Simulation summary

compound & space group & system & functional & result \\
\hline
CuAu3Ga4Al4 & P-43m & - & r²SCAN & average volume per atom 17.6 A^3/atom \\
1T-tantalum(IV) sulfide & P$\bar{3}$m1 & - & r²SCAN & ratio of the two largest principal plasma energies (smaller/larger) 1; flat-surface solar absorptance 55 %; daylight transmittance at a film thickness of 10 nm 59 %; plasmonic quality factor −ε$_{1}$/ε$_{2}$ at 633 nm 0.18; optical reflectance for 633 nm light 46 %; variation of reflectance R with polarisation at 633 nm 34 points \\
orthorhombic Ir1 S3 Sb1 & Pnma & - & HSE06+D3 & theoretical direct band gap 1.75 eV; theoretical band gap with SOC 0.99 eV; D$_{calc}$ 7.34 g/cm^3; energy above the lowest-energy combination of other phases 9 meV/atom \\
rhombohedral Ag2 Ni1 O6 Te1 & R3 & - & r²SCAN+U & maximum atomic magnetic moment μ$_{max}$ 0.99 Bohr magnetons; saturation magnetisation μ_0M_s 0.00 T; min(E$_{non}$-FM) − E$_{FM}$ 7.3 meV per magnetic atom \\
hexagonal ordered W$_{0.25}$Mo$_{0.75}$S$_{2}$ & P6$_{3}$/mmc & - & HSE06+D3 & theoretical direct band gap 2.20 eV; D$_{calc}$ 6.00 g/cm^3; energy above the lowest-energy combination of other phases 8 meV/atom \\
LaTaO4 & C2/c & - & HSEsol, of the electrons alone, at long wavelengths & refraction index 2.037; birefringence magnitude 0.105 \\
monoclinic Cu3 Hf1 O4 & C2/m & - & r²SCAN+U & net spin moment 0.00 Bohr magnetons per atom \\
monoclinic O2 Te1 Ti2 & C2 & - & r²SCAN+U & modulus of elasticity in shear 51 GPa; Young's modulus (Y) 134 GPa \\
Zn3In8Sn3N14 & P21 & - & HSE & theoretical direct band gap 0.97 eV \\
CuAgAsP3 & P21 & temperature: 600, doping: 19 & scattering in proportion to the density of states in r²SCAN with spin-orbit coupling & Seebeck coefficient at 600 K and an electron concentration of 10¹⁹ cm⁻³ (scattering rate proportional to the DOS) -288 μV/K; S (p = 10¹⁹ cm⁻³, T = 600 K, 1/τ ∝ DOS) 402 μV/K \\
trigonal Mg1 N2 Sr1 Zn1 & P$\bar{3}$m1 & - & Meep, on r²SCAN with the gap of HSE06 & wire-grid polarisation extinction ratio for 193 nm light 49.5 dB; pass-axis transmittance of the wire grid at 193 nm 28 % \\
orthorhombic Mo1 N2 Y1 & Pnma & (012) face & r²SCAN & γ$_{surf}$ 1.83 J m⁻² \\